DFT results

DFT (PBE) run on TeSe7 (Pm-3m) finished: density of states within about 0.4 eV of the Fermi level = 0.524 states/eV per atom